a-InGaZnO (In:Ga:Zn = 4:2:3), metal atom (of those within 4 Å) whose 1s level changes most at interstitial H (charge +1) by LAK ΔSCF on r2SCAN geometries (remark: not checked against measurements; a learned potential made the glass; some sites include a lasting rearrangement of the glass) → dispersion (1 s.d.) of zinc 2p core-level shifts among the 11 such sites occupied by zinc 0.22 eV